| Compound | Symmetry | Case | Functional | Remark | Result |
|---|---|---|---|---|---|
| Fe-Co-Pd compound Fe<sub>2</sub>CoPd | Pmmm | - | MACE-MPA-0 (machine-learned potential) | without LO-TO splitting | highest phonon wavenumber at q = 0 (without LO–TO splitting) 254 cm⁻¹ |
| Ni9Pt2Pd | P4/mmm | - | EAM (force field) | - | Voigt–Reuss–Hill shear modulus 68.47 GPa; aggregate Young's modulus Y (VRH) 184.1 GPa; C11 249.1 GPa; C12 172.1 GPa; C13 171.0 GPa; C33 246.1 GPa |
| AlPSe4 | I222 | - | SevenNet-0 (machine-learned potential) | doubtful: it includes the strain energy of another functional's geometry | formation energy per atom -0.40 eV per atom |
| Li-Mg-Pt compound LiMg<sub>2</sub>Pt | Fm-3m | - | GGA-PBE | - | bulk modulus K 72 GPa |
| Mn-Fe-Ni compound MnFeNi<sub>2</sub> | C2/m | - | GGA-PBE | not the ground state | net magnetic moment μ 1.35 Bohr magnetons per atom |
| Ta2Nb2CN3 | P4/mmm | - | r²SCAN | - | density of electronic states g(E) within roughly 0.2 eV on either side of the Fermi level 0.455 states/eV per atom |
| ordered In<sub>0.5</sub>Al<sub>0.5</sub>N | P3m1 | - | CHGNet 0.3.0 (machine-learned potential) | - | volume per atom 13.3 A^3/atom |
| Si2CGe | P-4m2 | - | PET-MAD-S 1.6 (machine-learned potential) | - | volume per atom 14.9 A^3/atom |
| chromium selenide CrSe<sub>2</sub> | - | 2D form, uniaxial strain ε<sub>yy</sub> = +2%, y in-plane and ⊥ shortest lattice vector | LDA | - | WF 5.70 eV |
| ordered CdSe<sub>0.5</sub>Te<sub>0.5</sub> | R3m | (0001) biaxial strain, ε = -1% | PBE+D3(BJ) | - | softest optical mode frequency at q = 0 (negative if unstable) 27.80 cm⁻¹ |
| half-Heusler NbCoSn | - | - | GGA-PBEsol | without LO-TO splitting | highest phonon wavenumber at q = 0 (without LO–TO splitting) 259 cm⁻¹ |
| WTiS<sub>3</sub>Te | P3m1 | - | PBE+D3(BJ) | - | density of electronic states g(E) within roughly 0.2 eV on either side of the Fermi level 0.338 states/eV per atom; highest spin moment of any atom 0.064 μ_B |
| ruthenium mercury carbide Ru<sub>3</sub>HgC | Pm-3m | -2% [110] uniaxial strain | GGA-PBEsol | doubtful | highest spin moment of any atom 0.001 μ_B; strain energy per atom 5.185 meV per atom; tension-positive uniaxial stress -6.229 GPa |
| cadmium mercury beryllium sulfide CdHgBe<sub>2</sub>S<sub>4</sub> | P3m1 | -0.75% [0001] uniaxial strain | HSE06@PBE | - | theoretical E<sub>gap</sub> 1.98 eV |
| HfGeO<sub>4</sub> | Cmmm | - | GGA-PBE | - | hole effective mass m<sub>h</sub>* harmonically averaged over directions 1.742 mₑ |
| MoCSi | I4mm | (001) biaxial strain, ε = +0.8% | GGA-PBEsol | - | softest optical mode frequency at q = 0 (negative if unstable) 139.4 cm⁻¹ |